Computed values

[B2GP-PLYP-D3(BJ)//ωB97X-D3(BJ)] the gas-phase dissociative electron attachment e⁻ + TaO(OMe) → Ta(OMe) + O⁻ (remark: not checked against measurements; spin-contaminated): 0 K thermochemical threshold energy = 6.94 eV
[r²SCAN-D4//ωB97X-D3(BJ)] the gas-phase ion-pair formation e⁻ + GaMe(OSiH3) → Ga(OSiH3)⁺ + CH3⁻ + e⁻ (remark: not checked against measurements): 0 K thermochemical threshold energy = 10.43 eV
[B2GP-PLYP-D3(BJ)//ωB97X-D3(BJ)] gas-phase ion-pair formation e⁻ + Sn(allyl)2 → Sn(allyl)⁺ + allyl⁻ + e⁻ (remark: not checked against measurements): 0 K thermochemical threshold energy = 7.71 eV
[ωB97M-V//ωB97X-D3(BJ)] gas-phase ion-pair formation e⁻ + Si(CH2Ph)(OMe)3 → Si(CH2Ph)(OMe)2⁺ + OCH3⁻ + e⁻ (remark: not checked against measurements): 0 K thermochemical threshold energy = 9.49 eV
[CCSD(T)//ωB97X-D3(BJ)] Ni(OH)⁺ formation from gas-phase NiF(OH) (e⁻ + NiF(OH) → Ni(OH)⁺ + F + 2e⁻) (remark: not checked against measurements): 0 K thermochemical threshold energy = 13.61 eV
[PBE0-D3(BJ)//ωB97X-D3(BJ)] gas-phase dissociative electron attachment e⁻ + Zr(CH2SiMe3)Cl3 → ZrCl3 + CH2SiMe3⁻ (remark: not checked against measurements): 0 K thermochemical threshold energy = 2.41 eV
[PBE0-D3(BJ)//ωB97X-D3(BJ)] the gas-phase dissociative ionization e⁻ + GaH2(PH3) → GaH2 + PH3⁺ + 2 e⁻ (remark: not checked against measurements): 0 K thermochemical threshold energy = 10.27 eV
[r²SCAN-D4//ωB97X-D3(BJ)] gas-phase dissociative ionization e⁻ + nBuOH → CH3CH2CH2CHOH⁺ + H + 2 e⁻, parent molecule: 1-butanol: 0 K thermochemical threshold energy = 10.30 eV